Calculated properties

Formula, Symmetry, System, Theory, Remark, Result
zinc blende ZnTe, -, Cr in an interstitial position (Cr_i), r2SCAN+rVV10, the guest may have taken a host atom's site, Bader charge of the Cr atom (defect charge 0) 0.79 e
beta-Si3N4, -, Cr in an interstitial position (Cr_i), r²SCAN, this charge state isn't settled, Bader charge of the Cr atom (defect charge -1) 0.51 e; Bader charge of the Cr atom (defect charge -3) 0.41 e
4H-SiC, -, "Cr replacing C (Cr_C), 2a site, CN = 4 (Si), d_avg = 1.89 Å", r²SCAN, -, Bader charge of the Cr atom (defect charge +3) 0.53 e; Bader charge of the Cr atom (defect charge +1) 0.30 e; Bader charge of the Cr atom (defect charge 0) -0.20 e; Bader charge of the Cr atom (defect charge -1) -0.29 e
ordered In0.125Al0.875N, Cm, "Cr replacing Al (Cr_Al), chemically ordered alloy, 4b site, 4 N neighbors, mean bond length 1.89 Å", r²SCAN, -, Bader charge of the Cr atom (defect charge +3) 1.90 e; Bader charge of the Cr atom (defect charge +2) 1.83 e; Bader charge of the Cr atom (defect charge +1) 1.74 e; Bader charge of the Cr atom (defect charge 0) 1.57 e; Bader charge of the Cr atom (defect charge -1) 1.27 e
c-BP, -, Cr replacing B (Cr_B), r²SCAN, -, Bader charge of the Cr atom (defect charge +1) 0.95 e; Bader charge of the Cr atom (defect charge 0) 0.92 e
ordered InAs0.25P0.75, P-43m, "Cr in an interstitial position (Cr_i), ordered phase of the alloy", r2SCAN+rVV10, -, Bader charge of the Cr atom (defect charge +2) 0.96 e; Bader charge of the Cr atom (defect charge +1) 0.77 e
Cr substituting for W adjacent to V_Se in free-standing monolayer 2H-WSe2, -, -, HSE06, "such sites, shapes and spins missed their lab check", "Bader charge of the Cr atom (charge -1) 1.03 e; distance from the Cr atom to its nearest neighbour, Se (charge -2) 2.44 Å; Bader charge of the Cr atom (charge -2) 1.06 e"
α-SnO, -, Cr in an interstitial position (Cr_i), r2SCAN+rVV10, -, Bader charge of the Cr atom (defect charge +1) 1.40 e
AlSb, F-43m, interstitial Cr, r2SCAN+rVV10, the guest may have taken a host atom's site, Bader charge of the Cr atom (defect charge -1) 0.48 e
cadmoselite (CdSe), -, Cr replacing Cd (Cr_Cd), r2SCAN+rVV10, -, Bader charge of the Cr atom (defect charge +2) 1.29 e; Bader charge of the Cr atom (defect charge +1) 1.27 e; Bader charge of the Cr atom (defect charge 0) 1.13 e
cubic perovskite SrTiO3, -, Cr replacing Sr (Cr_Sr), r²SCAN, -, Bader charge of the Cr atom (defect charge +4) 2.21 e; Bader charge of the Cr atom (defect charge +3) 2.08 e; Bader charge of the Cr atom (defect charge +1) 1.80 e; Bader charge of the Cr atom (defect charge 0) 1.47 e
cubic CdS, F-43m, Cr replacing Cd (Cr_Cd), r²SCAN, -, Bader charge of the Cr atom (defect charge +2) 1.45 e; Bader charge of the Cr atom (defect charge +1) 1.41 e; Bader charge of the Cr atom (defect charge 0) 1.23 e